Simulation summary

Within HSE, Mg4ZnSSe4 (P1) (remark: doubtful: it includes the strain energy of another functional's geometry) is found to have a Zn₅SSe₄–Mg₅SSe₄ mixing energy (I4̄ endmembers as reference) of 6.376 meV atom⁻¹.